First-principles data

DFT (LDA) run on Rh6CoNiAl8 (I4/mmm) (remark: doubtful: it includes the strain energy of another functional's geometry) finished: energy of mixing from Rh3CoAl4 and Rh3NiAl4 in the P4/mmm structure = 1.120 meV/atom